Q: What does PBEsol ΔSCF on r2SCAN+rVV10 geometries give for a surface Al atom (bonded to 6 O; 3.5 Å below the adsorbate-free surface's top heavy atom) beside intact adsorbed CH2 on am-Al2O3 with a surface OH concentration of 7.2 per nm² (coverage 0.90 × 10¹⁴ cm⁻²) (remark: one small patch, and a learned potential made the glass; the surface is metastable, as it has a lower form; at best metastable, as a reacted form is lower; a bond of the surface opens)?
A: The Al 2p3/2 binding energy shift relative to the substrate peak is -0.02 eV.